Computed values

ωB97X predicts that CaAl2Te4 (P4/nbm) (-1% biaxial strain in the (001) plane) has a computed energy band gap of 6.11 eV.
PBEsol+DMFT predicts that TaNbSi3C5 (P3m1) (external pressure of 4.5 GPa) has a computed energy band gap of 0.00 eV.
revPBE0 predicts that MgCdSTe (Pmm2) has a computed energy band gap of 2.66 eV.
HISS predicts that MgScGe2 (P4/mmm) has a computed energy band gap of 0.00 eV.
rSCAN gives Na2BaS2 (I4/mmm) a computed energy band gap of 2.71 eV.
HSE06 hybrid DFT predicts that Mo2TaNbC4 (Pmmm) has a computed energy band gap of 0.00 eV.
PBEsol+DMFT gives TiSiC2 (P-4m2) a computed energy band gap of 0.55 eV.
optB88-vdW gives Y2SiSe (P4/mmm) (on the lattice of Sc2SiSe) a computed energy band gap of 0.00 eV.
HSE06 hybrid DFT gives LaScCu2O2Te2 (P4mm) (using the LaYCu2O2Te2 cell parameters) a computed energy band gap of 0.93 eV.
r2SCAN+rVV10 predicts that BiSb3Se2Te4 (Pm) has a computed energy band gap of 0.24 eV.
AM05 gives TiTaMoAl (F-43m) a computed energy band gap of 0.00 eV.
DFT-LDA gives Cs2B2ZrO6 (R-3m) a computed energy band gap of 3.37 eV.
HSE06 hybrid DFT predicts that TiRh2Pd (P4/mmm) has a computed energy band gap of 0.00 eV.
LDA+U gives Sc2PbTiO6 (R3) (biaxial ε_∥ = +3.6%, (0001) plane) a computed energy band gap of 2.45 eV.
PBEsol+D3 gives K2SCl4IBr (I4) (remark: doubtful) a computed energy band gap of 1.03 eV.
HISS predicts that CaPbF6 (calcium hexafluoroplumbate(IV)) (Fm-3m) (external pressure of 8 GPa) has a computed energy band gap of 7.57 eV.
HSE06 hybrid DFT gives RuPt2 (Cmcm) a computed energy band gap of 0.00 eV.
HSE06 hybrid DFT predicts that MoRu2 (I4/mmm) has a computed energy band gap of 0.00 eV.
r2SCAN+SOC predicts that La2Al2TeSe3 (Pm) (on the lattice of La2Ga2TeSe3) has a computed energy band gap of 0.41 eV.
PBEsol+DMFT predicts that SrYRu2Si2 (P4mm) (using the LaYRu2Si2 cell parameters) has a computed energy band gap of 0.00 eV.
AM05 predicts that MgZn3STe3 (Pm) has a computed energy band gap of 0.56 eV.
GW (G0W0@PBEsol) gives SrPdH4 (Immm) (shear strain of +4.5% between the [001] and [100] directions) a computed energy band gap of 2.77 eV.
HSE06 hybrid DFT predicts that Sr2Ta2O7 (Cmcm) (at 20 GPa) has a computed energy band gap of 4.06 eV. When Sr2Ta2O7 (Cmcm) at ambient pressure is measured, the band gap is 4.5 eV.
evGW@r2SCAN predicts that HgAlGaSe2 (C2/m) has a computed energy band gap of 2.18 eV.